DFT results

The N_{O}-N_{O} associate in wurtzite ZnO (charge state +1, total spin 1/2, approximate point group C1) was studied in HSE06 (remark: this charge is never the stable one), where its spin population summed over all N atoms equals 0.80 electrons, its spin population summed over all O atoms equals 0.07 electrons and its spin population summed over all Zn atoms equals 0.14 electrons.